DFT results

W2MoS5Se, two-dimensional crystal, uniaxial ε = -0.5% along the shortest lattice translation / DFT (PBEsol) (remark: doubtful) / electron affinity χ: 4.03 eV
BiSbTe3, two-dimensional crystal / BLYP (remark: doubtful) / electron affinity χ: 4.31 eV